With r2SCAN+rVV10, we obtain for C$_{4}$H$_{14}$N$_{3}$O$_{12}$S$_{2}$Tb (P-1) an electron effective mass at 13° from [110] of 30 m₀. With r2SCAN+U, we obtain for Ca$_{2}$Fe$_{3}$O$_{8}$ (P-1) an energy offset ΔE to the next same-spin valence band of 0.27 eV. With r2SCAN+rVV10, we obtain for ZrF$_{4}$·3H$_{2}$O (P2$_{1}$/c) an incompressibility of 32 GPa. Calculations on AgBSe$_{2}$ (C2/m) with r2SCAN+rVV10 shifted to the HSE06 gap yield a long-wavelength limit of the optical refractive index n$_{∞}$ of 2.42, an optical permittivity ε$_{opt}$ of 5.88, a real part of the complex refractive index at 589 nm of 2.65, a long-wavelength refractive-index anisotropy of 0.362, an optical anisotropy Δn (589 nm) of 0.490 and an absorption threshold for vertical transitions at α = 1 μm⁻¹ of 2.46 eV. Calculations on MgFeTi4O10 (Amm2) with r2SCAN+U yield an average electron effective mass of 2.90 m₀. With r²SCAN, we obtain for Bi$_{2}$Ge$_{3}$O$_{9}$ (P6$_{3}$/m) an incompressibility of 50 GPa. Calculations on CaMg3Rh2 (P6/mmm) with r²SCAN yield a calculated E$_{g}$ of 0.00 eV. Calculations on Sc5Rh4Ir (P4/mmm) with r²SCAN yield a wavelength of the reflectance dip of 410 nm and a reflectivity at the dip of 27 %. With r²SCAN, we obtain for LiCdPdF$_{6}$ (P4$_{2}$nm) an energy offset ΔE to the next same-spin valence band of 0.00 eV and an energy spacing ΔE between the α- and β-spin valence-band tops of 1.01 eV. With r2SCAN+rVV10, we obtain for Hg$_{2}$In$_{2}$ClF (Pmc2$_{1}$) a number of 3p electrons per chlorine atom in filled states of 5.3, an occupied Cl 3p band centre relative to E$_{F}$ of -4.53 eV, a number of 2p electrons per fluorine atom in filled states of 5.6 and an occupied F 2p band centre relative to E$_{F}$ of -5.76 eV. Calculations on AgAuZn4 (C2/m) with r²SCAN yield a number of 4d electrons per silver atom in filled states of 9.9, an occupied Ag 4d band centre relative to E$_{F}$ of -5.50 eV, a number of 5d electrons per gold atom in filled states of 9.8, an occupied Au 5d band centre relative to E$_{F}$ of -5.25 eV, a number of 3d electrons per zinc atom in filled states of 10 and an occupied Zn 3d band centre relative to E$_{F}$ of -7.96 eV. With r²SCAN, we obtain for LaTaRu (P4/nmm) a distance between the nearest tantalum and ruthenium atoms of 2.58 Å and a distance between the nearest lanthanum and ruthenium atoms of 3.05 Å. With r²SCAN, we obtain for Sc$_{3}$Pt$_{4}$Al$_{7}$ (C2/m) a calculated E$_{g}$ of 0.00 eV. With r2SCAN+rVV10, we obtain for Ba$_{4}$BiTe$_{3}$ (Pm-3m) a Bader volume averaged over Ba sites of 30.2 Å^3, a Bader volume averaged over Bi sites of 58.2 Å^3 and a Bader volume averaged over Te sites of 56.8 Å^3. Calculations on YPt$_{2}$Cu$_{2}$ (I4/mmm) with r²SCAN yield an interband contribution to ε$_{2}$ at 3 eV of 14 and an interband contribution to ε$_{2}$ at 5 eV of 6.6. With r2SCAN+U, we obtain for FeCr$_{2}$O$_{4}$ (I4$_{1}$/amd) an incompressibility of 193 GPa. As measured, FeCr2O4 (Fd-3m) has a bulk modulus of 203.7 GPa (298 K, adiabatic). With r2SCAN+rVV10 shifted to the HSE06 gap, we obtain for C$_{32}$H$_{28}$N$_{2}$O$_{6}$S$_{2}$ (P-1) an absorption threshold for vertical transitions at α = 1 μm⁻¹ of 3.12 eV, a calculated E$_{onset}$ − E$_{g}$ of 0.01 eV, an absorption threshold for vertical transitions at α = 10 μm⁻¹ of 3.12 eV, an optical absorption coefficient for vertical transitions at a wavelength of 589 nm of 0.00 per μm and an ideal PCE at 0.5 μm absorber thickness (direct transitions only) of 3.1 %. Calculations on C$_{15}$H$_{17}$N$_{3}$O (P-1) with r2SCAN+rVV10 shifted to the HSE06 gap yield a refractive index n for 589 nm light polarised at 35° to the c axis of 1.64, a n(589 nm) at 9° from the b axis of 1.92 and a n (λ = 589 nm, E at 46° to a) of 2.05. With r²SCAN, we obtain for CaAg9Sn2 (R-3m) an EFG V$_{zz}$ (Ca) of 1.35 ×10²¹ V/m², a η$_{Q}$(Ca) of 0.00, a Ca quadrupolar coupling magnitude of 1.33 MHz, a highest-frequency Ca NQR line of 0.286 MHz, an EFG V$_{zz}$ (Sn) of -3.86 ×10²¹ V/m² and a η$_{Q}$(Sn) of 0.00. Calculations on MgAu$_{2}$Bi (P4/mmm) with r²SCAN yield a plasma energy ħω_p of 6.73 eV, a √⟨v_F²⟩ of 10.9 ×10⁵ m/s, a bulk resistivity × electron mean free path of 12.5 ×10⁻¹⁶ Ω m², a minimum plasma energy ħω_p of 6.52 eV, an ω$_{p}$,max of 6.83 eV and a figure of merit ρλ along the optimal transport axis of 12.0 ×10⁻¹⁶ Ω m². Calculations on MgNiBr$_{4}$ (R-3m) with r2SCAN+U+rVV10 yield a spin splitting between the valence band edges of 0.24 eV and a conduction band edge splitting ΔE$_{c}$ between spin channels of 2.25 eV. With r²SCAN, we obtain for LaMg$_{3}$Al$_{2}$ (Immm) an interband contribution to ε$_{2}$ at 0.5 eV of 40, an interband contribution to ε$_{2}$ at 0.75 eV of 43, an interband contribution to ε$_{2}$ at 1 eV of 40, an interband contribution to ε$_{2}$ at 1.25 eV of 38, an interband contribution to ε$_{2}$ at 1.5 eV of 38 and an interband contribution to ε$_{2}$ at 2 eV of 33. With r2SCAN+rVV10, we obtain for UPd3Cs2Se6 (Fmmm, No. 69) a band center ε_5f − E$_{VBM}$ of occupied U states of -0.79 eV, a number of 4p electrons per selenium atom in filled states of 4.5 and a band center ε_4p − E$_{VBM}$ of occupied Se states of -2.91 eV. With r²SCAN, we obtain for Y$_{6}$PN$_{2}$S$_{3}$ (C2/m) a L* of 46, a colour parameter a* of 32, a CIELAB b* of 1 and a CIELAB chroma C* of 32.